MACE-MPA-0+D3(BJ) (machine-learned potential) predicts that MgZnO$_2$ [No. 156] has an E$_{form}$ of -2.21 eV per atom.
TM gives tetragonal MoO$_2$ (+1.5% biaxial strain in the (110) plane) a density of electronic states g(E) within roughly 0.2 eV on either side of the Fermi level of 0.222 states/eV per atom, a spin polarization near the Fermi level of 95.36 % and a maximum spin magnetic moment on a single atom of 1.843 μ_B.
PET-OMat-S (machine-learned potential) gives Y3Ge7 [Cmmm] an E$_{form}$ of -0.55 eV per atom.
HSE06 predicts that Sr$_2$Ag$_2$PSb [No. 187] (+3% biaxial strain in the (10-10) plane) has an energy difference ΔE with respect to the unstrained lattice of 12.73 meV atom⁻¹ and an avg. in-plane stress (+ = tension) of 2.452 GPa.
r2SCAN+rVV10 predicts that InSb$_4$S$_7$ [No. 164] has a V/N of 23.9 Å3/atom.
PET-OMat-S (machine-learned potential) predicts that AgTlVF$_6$ [No. 216] (-1.5% biaxial strain in the (111) plane) has an energy difference ΔE with respect to the unstrained lattice of 0.836 meV atom⁻¹ and an avg. in-plane stress (+ = tension) of -0.456 GPa.
SCAN+rVV10 gives NaBaTiBiO6 [F-43m, #216] (-1% (001) biaxial strain) (remark: doubtful) a CBM effective mass of 0.35 m_0.
HSE06 gives CsRb$_2$RhO$_4$ [No. 119] a V/N of 21.2 Å3/atom.
MACE-MPA-0 (machine-learned potential) gives PdAuAg$_2$ [No. 164] (remark: doubtful: the cell is unstable against strain in DFT) an elastic constant C$_{11}$ of 67.31 GPa, an elastic constant C$_{12}$ of 86.54 GPa, an elastic constant C$_{13}$ of 60.78 GPa, an elastic constant C$_{33}$ of 153.1 GPa and an elastic constant C$_{44}$ of 31.85 GPa.
PBEsol predicts that Fe$_2$NiZnN [No. 123] has an elastic constant C$_{13}$ of 121.6 GPa, an elastic constant C$_{33}$ of 363.4 GPa, an elastic constant C$_{44}$ of 82.97 GPa, a maximum spin magnetic moment on a single atom of 1.821 μ_B, a Hill-averaged Poisson ratio of 0.293 and a longitudinal sound velocity v$_l$ (polycrystalline) of 6.372 km/s.
PBEsol predicts that PdPbI6 [R-3m] (-0.75% biaxial strain in the (0001) plane) has a V/N of 39.6 Å3/atom.
HSE06 gives Mg$_2$SnZnO$_4$ [No. 10] (at 4 GPa) a theoretical lowest direct bandgap of 2.069 eV.